Simulation summary

When Er₂Ir₃Ga [R3̄m] is calculated with DFT (PBEsol), the theoretical band gap is 0.00 eV.

We ran r2SCANh on ScGaN₂ [Pmc2₁] and found that its theoretical band gap is 3.59 eV.

We ran hybrid DFT (HSE06) on LaRu₂AsSi [I4mm] and found that its theoretical band gap is 0.00 eV.

When tetragonal zircon BiVO₄ is calculated with hybrid DFT (HSE06), the theoretical band gap is 3.86 eV.